compound & case & method & remark & electron-impact ionization rate coefficient (Maxwellian electrons, kT = 2 eV) [m³/s] & electron-impact ionization rate coefficient (Maxwellian electrons, kT = 3 eV) [m³/s] & electron-impact ionization rate coefficient (Maxwellian electrons, kT = 5 eV) [m³/s] & electron-impact ionization rate coefficient (Maxwellian electrons, kT = 10 eV) [m³/s] \\
\hline
gaseous AlMe2(NHMe) & name: dimethyl(methylamido)aluminium & binary-encounter-Bethe (BEB) theory on Hartree-Fock orbitals with an ωB97M-V threshold & not checked against measurements & 4e-16 & 3.1e-15 & 1.9e-14 & 1e-13 \\
gaseous SH(NEt2) & name: (diethylamido)hydridosulfur & binary-encounter-Bethe (BEB) theory on Hartree-Fock orbitals with an ωB97M-V threshold & not checked against measurements & 4.7e-16 & 3.5e-15 & 2.2e-14 & 1.1e-13 \\
gaseous CrO2F2 & name: difluorodioxochromium & binary-encounter-Bethe (BEB) theory on Hartree-Fock orbitals with an ωB97M-V threshold & not checked against measurements; its ionization threshold is unsure; Hartree-Fock's electronic state may differ from DFT's & 1.7e-17 & 2.7e-16 & 3.1e-15 & 2.6e-14 \\
gaseous ZrBr4 & name: zirconium tetrabromide & binary-encounter-Bethe (BEB) theory on Hartree-Fock orbitals with an ωB97M-V threshold & not checked against measurements; Hartree-Fock's electronic state may differ from DFT's & 4.4e-16 & 4.2e-15 & 2.9e-14 & 1.5e-13 \\
gaseous Ir(CO)3 & name: tricarbonyliridium & binary-encounter-Bethe (BEB) theory on Hartree-Fock orbitals with an ωB97M-V threshold & not checked against measurements; Hartree-Fock's electronic state may differ from DFT's & 4.4e-16 & 2.9e-15 & 1.6e-14 & 8.3e-14 \\
gaseous GaBr3(C2H4) & name: tribromo(ethylene)gallium & binary-encounter-Bethe (BEB) theory on Hartree-Fock orbitals with an ωB97M-V threshold & not checked against measurements & 4.8e-16 & 4.2e-15 & 2.8e-14 & 1.4e-13 \\
gaseous PdBr & name: palladium monobromide & binary-encounter-Bethe (BEB) theory on Hartree-Fock orbitals with an ωB97M-V threshold & not checked against measurements; its ionization threshold is unsure; Hartree-Fock's electronic state may differ from DFT's & 5.7e-16 & 3.8e-15 & 2e-14 & 8.7e-14 \\
gaseous Pt(CO)2(NH3) & name: amminedicarbonylplatinum & binary-encounter-Bethe (BEB) theory on Hartree-Fock orbitals with an ωB97M-V threshold & not checked against measurements; Hartree-Fock's electronic state may differ from DFT's & 5.9e-16 & 3.8e-15 & 2.1e-14 & 1e-13 \\
gaseous Mo(EtCp)(CO)2(NO) & name: dicarbonyl(ethylcyclopentadienyl)(nitrosyl)molybdenum & binary-encounter-Bethe (BEB) theory on Hartree-Fock orbitals with an ωB97M-V threshold & not checked against measurements; its ionization threshold is unsure; Hartree-Fock's electronic state may differ from DFT's & 1.3e-15 & 7.7e-15 & 4e-14 & 1.9e-13 \\
gaseous MoH4 & name: molybdenum tetrahydride & binary-encounter-Bethe (BEB) theory on Hartree-Fock orbitals with an ωB97M-V threshold & not checked against measurements; Hartree-Fock's electronic state may differ from DFT's & 2.2e-16 & 1.8e-15 & 1.2e-14 & 5.7e-14 \\
gaseous SiMe2(SMe) & name: (methanethiolato)dimethylsilicon & binary-encounter-Bethe (BEB) theory on Hartree-Fock orbitals with an ωB97M-V threshold & not checked against measurements & 9.3e-16 & 5.2e-15 & 2.7e-14 & 1.2e-13 \\
gaseous RuH2F2 & name: difluorodihydridoruthenium & binary-encounter-Bethe (BEB) theory on Hartree-Fock orbitals with an ωB97M-V threshold & not checked against measurements; Hartree-Fock's electronic state may differ from DFT's & 4.1e-17 & 5.1e-16 & 4.8e-15 & 3.4e-14 \\
gaseous c-Si5H10 & name: cyclopentasilane & binary-encounter-Bethe (BEB) theory on Hartree-Fock orbitals with an ωB97M-V threshold & not checked against measurements & 6.9e-16 & 5.5e-15 & 3.4e-14 & 1.6e-13 \\
gaseous 1,4-C6H4F2 & name: 1,4-difluorobenzene & binary-encounter-Bethe (BEB) theory on Hartree-Fock orbitals with an ωB97M-V threshold & not checked against measurements & 3.1e-16 & 2.2e-15 & 1.4e-14 & 7.5e-14 \\
gaseous AsH(OH) & name: hydrido(hydroxo)arsenic & binary-encounter-Bethe (BEB) theory on Hartree-Fock orbitals with an ωB97M-V threshold & not checked against measurements & 2.9e-16 & 1.9e-15 & 1e-14 & 4.6e-14 \\
gaseous Ni(PMe3) & name: (trimethylphosphine)nickel & binary-encounter-Bethe (BEB) theory on Hartree-Fock orbitals with an ωB97M-V threshold & not checked against measurements; its ionization threshold is unsure; Hartree-Fock's electronic state may differ from DFT's; a ground state's spin is unsure & 1.9e-15 & 6.9e-15 & 2.7e-14 & 1.1e-13 \\
gaseous GaH2(OtBu) & name: (tert-butoxo)dihydridogallium & binary-encounter-Bethe (BEB) theory on Hartree-Fock orbitals with an ωB97M-V threshold & not checked against measurements & 2.4e-16 & 2.2e-15 & 1.7e-14 & 9.7e-14 \\
gaseous MnBr & name: manganese monobromide & binary-encounter-Bethe (BEB) theory on Hartree-Fock orbitals with an ωB97M-V threshold & not checked against measurements; Hartree-Fock's electronic state may differ from DFT's & 6.5e-16 & 3.9e-15 & 1.9e-14 & 7.7e-14 \\
gaseous CBr3 & name: tribromomethyl radical & binary-encounter-Bethe (BEB) theory on Hartree-Fock orbitals with an ωB97M-V threshold & not checked against measurements & 4.5e-16 & 3.4e-15 & 2.1e-14 & 1e-13 \\
gaseous WCl5(SMe2) & name: pentachloro(dimethyl sulfide)tungsten & binary-encounter-Bethe (BEB) theory on Hartree-Fock orbitals with an ωB97M-V threshold & not checked against measurements; its ionization threshold is unsure; Hartree-Fock's electronic state may differ from DFT's & 4.9e-16 & 4.5e-15 & 3.3e-14 & 1.9e-13 \\
gaseous OsMe4 & name: tetramethylosmium & binary-encounter-Bethe (BEB) theory on Hartree-Fock orbitals with an ωB97M-V threshold & not checked against measurements; Hartree-Fock's electronic state may differ from DFT's & 1.2e-15 & 6.6e-15 & 3.3e-14 & 1.5e-13 \\
gaseous Al(hfac) & name: (hexafluoroacetylacetonato)aluminium & binary-encounter-Bethe (BEB) theory on Hartree-Fock orbitals with an ωB97M-V threshold & not checked against measurements & 5.7e-16 & 3.4e-15 & 1.8e-14 & 9.3e-14 \\
gaseous AsMe2(iPr) & name: isopropyldimethylarsine & binary-encounter-Bethe (BEB) theory on Hartree-Fock orbitals with an ωB97M-V threshold & not checked against measurements & 6.3e-16 & 4.3e-15 & 2.6e-14 & 1.3e-13 \\
gaseous CoBr(CO)2 & name: bromodicarbonylcobalt & binary-encounter-Bethe (BEB) theory on Hartree-Fock orbitals with an ωB97M-V threshold & not checked against measurements; Hartree-Fock's electronic state may differ from DFT's & 3.5e-16 & 2.6e-15 & 1.6e-14 & 7.7e-14 \\
gaseous CuF(dmap) & name: (1-dimethylamino-2-propoxo)fluorocopper & binary-encounter-Bethe (BEB) theory on Hartree-Fock orbitals with an ωB97M-V threshold & not checked against measurements; Hartree-Fock's electronic state may differ from DFT's & 2.8e-16 & 2.4e-15 & 1.7e-14 & 1e-13 \\
gaseous EtCOOH & name: propionic acid & binary-encounter-Bethe (BEB) theory on Hartree-Fock orbitals with an ωB97M-V threshold & not checked against measurements & 8.9e-17 & 9.6e-16 & 8.1e-15 & 5.2e-14 \\
gaseous Bi(SH) & name: (sulfanyl)bismuth & binary-encounter-Bethe (BEB) theory on Hartree-Fock orbitals with an ωB97M-V threshold & not checked against measurements & 8.7e-16 & 5e-15 & 2.4e-14 & 9.2e-14 \\
gaseous RuMe2 & name: dimethylruthenium & binary-encounter-Bethe (BEB) theory on Hartree-Fock orbitals with an ωB97M-V threshold & not checked against measurements; Hartree-Fock's electronic state may differ from DFT's & 6.2e-16 & 3.9e-15 & 2.1e-14 & 9.6e-14 \\
gaseous Sc(NH2)2 & name: diamidoscandium & binary-encounter-Bethe (BEB) theory on Hartree-Fock orbitals with an ωB97M-V threshold & not checked against measurements; Hartree-Fock's electronic state may differ from DFT's & 1.8e-15 & 7e-15 & 2.6e-14 & 9.1e-14 \\
gaseous NH & name: imidogen & binary-encounter-Bethe (BEB) theory on Hartree-Fock orbitals with an ωB97M-V threshold & not checked against measurements & 1.1e-17 & 1.5e-16 & 1.5e-15 & 1e-14 \\
gaseous AuMe(N2) & name: (dinitrogen)(methyl)gold & binary-encounter-Bethe (BEB) theory on Hartree-Fock orbitals with an ωB97M-V threshold & not checked against measurements; Hartree-Fock's electronic state may differ from DFT's & 3e-16 & 2.3e-15 & 1.5e-14 & 7.7e-14 \\
gaseous AcOEt & name: ethyl acetate & binary-encounter-Bethe (BEB) theory on Hartree-Fock orbitals with an ωB97M-V threshold & not checked against measurements & 1.2e-16 & 1.2e-15 & 1e-14 & 6.6e-14 \\